First-principles data

| compound | symmetry | case | method | remark | electron affinity [eV] | observed |
|---|---|---|---|---|---|---|
| elemental silicon-I | - | (111) facet, H-passivated thin film, t = 15.8 Å | HSEsol | - | 3.7 | - |
| BiInSe3 | - | Ga substituting for In in a sheet, under -0.8% of biaxial strain in its plane, 1 in 7 | r²SCAN | doubtful | 4.8 | - |
| ordered AlP0.5Sb0.5 | R3m, no. 160 | (11-20) facet, 4.1 Å thick film | PW91 | - | 3.5 | - |
| TiSi3C4 | P3m1, no. 156 | (11-20) facet, 7.8 Å thick film | GGA-PBEsol | - | 4.2 | - |
| trimagnesium diphosphide | P-3m1, no. 164 | (11-20) facet, 12.4 Å thick film | HSEsol | - | 3.1 | - |
| α-quartz SiO2 | P3221 | (10-10) surface, 11.4 Å film | LAK | doubtful: the cell's symmetry or starting geometry may have kept it from a lower structure | 4.6 | SiO2 (phase not stated): electron affinity 0.9 eV |
| wurtzite carborundum | - | (10-10) facet, H-passivated thin film, t = 13.3 Å | SCAN | - | 2.2 | - |
| alpha′-digallium trisulfide | Cc, no. 9 | (010) facet, 12.8 Å thick film | GGA-PBEsol | - | 4.2 | - |
| beta-Si3N4 | P63/m | (0001) surface, 5.8 Å film | GGA-PBE | - | 3.8 | Si3N4 (amorphous): electron affinity 2.1 eV |
| germanium(II) telluride | - | two-dimensional (2D) nanosheet | PBE0@PBE | - | 2.9 | - |
| Ga2AlN3 | Imm2, no. 44 | (010) facet, 19.1 Å thick film | revPBE | - | 3.6 | - |
| KScSTe | R3m | (11-20) surface, 4.1 Å film | GGA-PBEsol | - | 3.0 | - |
| Zr2TiSe6 | C2/m, no. 12 | two-dimensional (2D) nanosheet, 1L nanosheet | rev-vdW-DF2 | - | 5.5 | - |
| rutile GeO2 | P42/mnm | (001) surface, 8.7 Å film | PBE0@PBE | - | 5.8 | - |
| In5GaSe6 | Cm | sheet, 2 layers | PBE+D3 | doubtful | 4.5 | - |
| InGaAlBSb4 | Cm, no. 8 | (010) facet, 8.5 Å thick film | LDA | - | 4.2 | - |
| BiTaTe4 | Pmn21, no. 31 | (100) facet, 7.7 Å thick film | GGA-PBE | - | 4.3 | - |
| cubic aluminum monophosphide | - | (110) facet, 3.9 Å thick film | GGA-PBE | - | 3.8 | - |
| chalcopyrite AISe | I-42d, no. 122 | (110) facet, 4.4 Å thick film | GGA-PBE | - | 4.0 | - |
| rhombohedral boron nitride | - | two-dimensional (2D) nanosheet, 2-layer-thick film | r²SCAN+rVV10 | doubtful | 0.9 | BN (cubic, F-43m): electron affinity -0.3 eV |
| ordered Hf0.5Zr0.5S2 | C2/m, no. 12 | two-dimensional (2D) nanosheet, 2-layer-thick film | r²SCAN+rVV10 | - | 5.3 | - |
| CaCd2As2 | P-3m1, no. 164 | (11-20) facet, 8.9 Å thick film | PBE+D3(BJ) | - | 3.9 | - |
| α-NaS | P-62m | (10-10) surface, 11.1 Å film | GGA-PBEsol | - | 3.6 | - |
| In8Te4Se3S | - | two-dimensional (2D) nanosheet | r²SCAN | doubtful | 4.0 | - |